Simulation summary

DFT-HSE06 run on Pu₄BiPb₃ [No. 221] (remark: not the ground state) finished: DOS within ~0.2 eV of E_F = 0.838 states/eV per atom, spin polarization near E_F = 3.12 %, highest spin moment of any atom = 5.478 μ_B
DFT-PBEsol run on Ta₃Nb₂CN₄ [No. 156] finished: DOS within ~0.2 eV of E_F = 0.302 states/eV per atom
TASK run on SiSn [No. 221] finished: DOS within ~0.2 eV of E_F = 0.477 states/eV per atom, mean Fermi velocity ⟨v_F⟩ = 15.14 10⁵ m/s
DFT-HSE06 run on Ru₄AuGa₅ [No. 123] finished: DOS within ~0.2 eV of E_F = 0.292 states/eV per atom